DFT results

| Crystal | Space group | Functional | Remark | Formation energy referenced to the Fm-3m phases of ZrC and TaC [meV atom⁻¹] |
|---|---|---|---|---|
| ZrTaC2 | P4/mmm, No. 123 | LAK | doubtful: it includes the strain energy of another functional's geometry | -2.132 |